formula & symmetry & system & theory & distance from the Si atom to its nearest neighbour, Te (charge +2) [Å] & distance from the Si atom to its nearest neighbour, Te (charge +1) [Å] & distance from the Si atom to its nearest neighbour, Te (charge 0) [Å] \\
\hline
trigonal Te & P3121 & interstitial Si & r2SCAN+rVV10 & 2.53 & 2.45 & 2.48 \\